Simulation summary

According to PBE+D3(BJ), LiScS2 in P3m1, trigonal (ε_biax = +2% in the (0001) plane) has a lattice strain perpendicular to the (0001) planes of -2.227 %.
According to PBEsol, CrTiSiN in R3m, rhombohedral (ε_biax = +1% in the (0001) plane) has a lattice strain perpendicular to the (0001) planes of -0.832 %.
According to r²SCAN, Cd4SSe2Te in P3m1, trigonal (ε_biax = +1.5% in the (0001) plane) has a lattice strain perpendicular to the (0001) planes of -1.325 %.
At the PBEsol level, K3B2Nb3O12 in P31m, trigonal (ε_biax = +0.8% in the (0001) plane) shows a lattice strain perpendicular to the (0001) planes of -0.746 %.
At the rev-vdW-DF2 level, CdCl2-type NiCl2 (ε_biax = +1% in the (0001) plane) shows a lattice strain perpendicular to the (0001) planes of -0.693 %.
According to PBEsol, Y2ScInN4 in R3m (-1.5% biaxial strain in the (0001) plane) has a lattice strain perpendicular to the (0001) planes of 0.846 %.
At the PBE level, GaBiO4 in P3121 (-3% biaxial strain in the (0001) plane) shows a lattice strain perpendicular to the (0001) planes of 1.615 %.
According to PBE, GaBP2 in R3m, rhombohedral (ε_biax = +2% in the (0001) plane) has a lattice strain perpendicular to the (0001) planes of -0.641 %.
At the PBE+D3(BJ) level, MoSeTe in R3m, rhombohedral (ε_biax = +1.2% in the (0001) plane) shows a lattice strain perpendicular to the (0001) planes of -0.784 %.
At the PBEsol level, SnGe3 in P-3m1, trigonal (ε_biax = +0.8% in the (0001) plane) shows a lattice strain perpendicular to the (0001) planes of -0.289 %.
According to rev-vdW-DF2, TaMoTe4 in P-6m2, hexagonal (ε_biax = +1.2% in the (0001) plane) has a lattice strain perpendicular to the (0001) planes of -0.856 %.
At the rev-vdW-DF2 level, W2Mo2SeTe7 in P3m1, trigonal (ε_biax = -2% in the (0001) plane) shows a lattice strain perpendicular to the (0001) planes of 1.044 %.
At the PBE level, Ti2PBr in P-6m2 (-1% biaxial strain in the (0001) plane) shows a lattice strain perpendicular to the (0001) planes of 0.537 %.
According to PBE, Nb7Co6 mu phase (ε_biax = +0.75% in the (0001) plane) has a lattice strain perpendicular to the (0001) planes of -0.575 %.
According to PBE, CoFe in P-6m2 (-0.5% biaxial strain in the (0001) plane) has a lattice strain perpendicular to the (0001) planes of 0.442 %.
At the PBE level, CdZnSeTe in R3m, rhombohedral (ε_biax = +1.6% in the (0001) plane) shows a lattice strain perpendicular to the (0001) planes of -1.060 %.
According to PBEsol, MgZnO2 in P3m1, trigonal (ε_biax = -1.2% in the (0001) plane) has a lattice strain perpendicular to the (0001) planes of 0.895 %.
According to PBEsol, Li2BiSbO6 in R3, rhombohedral (ε_biax = +0.8% in the (0001) plane) has a lattice strain perpendicular to the (0001) planes of -0.302 %.
According to PBE, Cd2SeTe in P3m1, trigonal (ε_biax = +2.25% in the (0001) plane) has a lattice strain perpendicular to the (0001) planes of -1.701 %.
At the PBE+D3(BJ) level, tetradymite-type Sb2SeTe2 (ε_biax = +0.75% in the (0001) plane) shows a lattice strain perpendicular to the (0001) planes of -0.850 %.
At the PBE level, InGaZnO4 in R3m, rhombohedral (ε_biax = -0.75% in the (0001) plane) shows a lattice strain perpendicular to the (0001) planes of 0.702 %.
At the rVV10 level, GeBiSbTe4 in R3m (-0.8% biaxial strain in the (0001) plane) shows a lattice strain perpendicular to the (0001) planes of 0.751 %.
According to LDA, InGaBi2 in R3m (+0.8% biaxial strain in the (0001) plane) has a lattice strain perpendicular to the (0001) planes of -0.585 %.
At the PBEsol level, WSiC2 in P3m1, trigonal (ε_biax = +1% in the (0001) plane) shows a lattice strain perpendicular to the (0001) planes of -0.588 %.
At the r²SCAN+D3(BJ) level, Hf2ZrSe4Te2 in P3m1 (-1% biaxial strain in the (0001) plane) shows a lattice strain perpendicular to the (0001) planes of 0.456 %.
At the PBE level, CuFeSe2 in P3m1, trigonal (ε_biax = +1.5% in the (0001) plane) shows a lattice strain perpendicular to the (0001) planes of -1.168 %.
According to PBE, Mo4Te3 in R-3m (+0.8% biaxial strain in the (0001) plane) has a lattice strain perpendicular to the (0001) planes of -0.337 %.
According to PBEsol, Ga8P3NAs4 in R3m (+0.75% biaxial strain in the (0001) plane) has a lattice strain perpendicular to the (0001) planes of -0.350 %.
At the rev-vdW-DF2 level, W3MoS4Te4 in P3m1, trigonal (ε_biax = -1% in the (0001) plane) shows a lattice strain perpendicular to the (0001) planes of 0.456 %.
According to PBEsol, RuIrCo in P3m1 (-1.5% biaxial strain in the (0001) plane) has a lattice strain perpendicular to the (0001) planes of 0.698 %.
At the PBE+D3(BJ) level, In3GaSe4 in P3m1, trigonal (ε_biax = -2% in the (0001) plane) shows a lattice strain perpendicular to the (0001) planes of 1.175 %.
According to PBEsol, Nb5Al2C3 in R-3m, rhombohedral (ε_biax = +2.25% in the (0001) plane) has a lattice strain perpendicular to the (0001) planes of -1.809 %.